Computed values

We ran transition-state theory on rev-vdW-DF2//r²SCAN+rVV10 on the reaction GaCl3(g) + H* → GaCl2* + HCl(g) (exchange with a surface group; the molecule's Cl atom bonds to the surface group's H atom, and the rest of the molecule stays on the surface) at a surface N adatom on GaN(0001)-(2×2):H with N adatoms (1.05 nm² cell) (remark: not checked against measurements; the products lie above the transition state; the saddle may be that of another motion) and found that its log10 of the rate of crossing the barrier in s⁻¹ (from the gas at 1 Torr, per free site, 1100 °C) is 2.2, its log10 of the rate constant of crossing the barrier in s⁻¹ (from the adsorbed state, 700 °C) is -0.8, its log10 of the rate constant of crossing the barrier in s⁻¹ (from the adsorbed state, 900 °C) is 1.8 and its log10 of the rate constant of crossing the barrier in s⁻¹ (from the adsorbed state, 1100 °C) is 3.6.
We ran r²SCAN+rVV10 on the etch step CH3Cl(g) → CH3 (on 1 Al and 1 N) + Cl (on 1 Al) (CH3Cl breaking its C-Cl bond) on bare AlN(10-10) (0.93 nm² cell) and found that its change in the cell's outward dipole (with the products adsorbed, from the surface before the step) is -0.17 e Å.
We ran r²SCAN+rVV10 on the reaction Ge2H6 → GeH3* + GeH3* (opening one of the surface's Si-O bonds) on dried a-SiO$_2$ substrate with strained Si exposed at the surface and free OH at 1.4 groups/nm² (1.45 nm² cell) (remark: this method missed its lab check on barriers; one patch of a glass that a learned potential made; the slab has a lower form) and found that its activation barrier (from the adsorbed state) is 1.28 eV and its transition-state energy (relative to the separated reactants) is 0.76 eV.
We ran r²SCAN-D4//ωB97X-D3(BJ) on the gas-phase electron-impact dissociative ionization TeO$_2$(OH)$_2$ + e⁻ → TeO$_2$(OH)⁺ (rearranged) + OH + 2e⁻ (remark: not checked against measurements) and found that its thermochemical threshold energy at 0 K is 11.98 eV.
We ran ωB97X-D3(BJ) on gaseous Ru(PhEt)(chd)⁻ (doublet, anion of: (1,3-cyclohexadiene)(ethylbenzene)ruthenium) (remark: the ion is at best metastable) and found that its Hirshfeld charge on the Ru atom is 0.35 e, its Hirshfeld charge on the ethylbenzene ligand is -0.69 e, its Hirshfeld charge on the 1,3-cyclohexadiene ligand is -0.67 e, its Hirshfeld spin population on the Ru atom is 0.14, its Hirshfeld spin population on the ethylbenzene ligand is 0.80 and its Hirshfeld spin population on the 1,3-cyclohexadiene ligand is 0.06.
We ran DFT (r2SCAN) on the (10-11)[1-210] symmetric tilt grain boundary in hcp Ru (remark: this method missed its lab check) and found that its grain boundary energy is 0.591 J/m² and its excess volume per area is 0.06 Å.
When an O atom (bonded to 1 Ga and 2 Zn at 1.86 to 2.00 Å) in amorphous InGaZnO$_4$ (defect-free, quenched sample 1) is calculated with DFT (r2SCAN) (remark: such values missed their lab check; a learned potential made the glass), the quadrupole coupling C_Q of ¹⁷O is 4.11 MHz and the field-gradient asymmetry η is 0.39.
We ran ωB97M-V//ωB97X-D3(BJ) on C$_2$F$_5$Br⁻(g) → C$_2$F$_5$⁻(g) + Br(g) (parent molecule: bromopentafluoroethane) (remark: not checked against measurements) and found that its dissociation energy at 0 K is 1.95 eV.